First-principles data

With PBEsol, we obtain for monoclinic Cd2P3SbSi2 (C2, no. 5) a calculated lowest direct bandgap of 0.757 eV.
Calculations on tetragonal HgPb6Se7 (I4/mmm, no. 139) with r2SCAN+rVV10 (remark: doubtful: the gap is so narrow that the bands may be crossed or inverted) yield a calculated lowest direct bandgap of 0.654 eV.
Calculations on palmierite-type Ba3Nb2O8 with DSH yield a calculated lowest direct bandgap of 7.681 eV.
With r2SCANh, we obtain for rhombohedral PdSeSr2 (R-3m, no. 166) a calculated lowest direct bandgap of 1.247 eV.
Calculations on tetragonal CdN2Si (I-4m2, no. 119) with HSE06 (remark: doubtful) yield a calculated lowest direct bandgap of 1.722 eV.
Calculations on rhombohedral CdHg3Te4 (R3m, no. 160) (at 1 GPa) with HSE06 yield a calculated lowest direct bandgap of 0.270 eV.
Calculations on orthorhombic BiHf2NaO6 (Imm2, no. 44) (-2% uniaxial strain along [001]) with GW (G₀W₀@r2SCAN) yield a calculated lowest direct bandgap of 4.545 eV.
Calculations on rhombohedral cesium hexafluoroiodate(V) (R-3, no. 148) (-1% biaxial strain in the (10-10) plane) with HSE06 yield a calculated lowest direct bandgap of 5.286 eV.
Calculations on tetragonal barium molybdate(VI) (I4_1/amd, no. 141) with HSE06 yield a calculated lowest direct bandgap of 5.399 eV. Experiment gives BaMoO4 (scheelite, I41/a) an optical gap of 4.5 eV (powder, ball-milled 5 h at 500 rpm, crystallite size 24 nm, UV-Vis absorption).
With HSE06, we obtain for triclinic HTeTl (P-1, no. 2) (+1.6% biaxial strain in the (100) plane, other dimensions held) a calculated lowest direct bandgap of 0.693 eV.
With HSE06, we obtain for orthorhombic Ga2Ru (Fddd, no. 70) (on the lattice of RuAl2) a calculated lowest direct bandgap of 1.393 eV.
Calculations on InAl5P4As2 (P3m1) with r²SCAN yield a calculated lowest direct bandgap of 1.828 eV.